DFT results

hexagonal TaMoP2Cl2 in P-6m2, no. 187, pressurized to 1 GPa
functional: LDA
calculated bandgap energy: 0.00 eV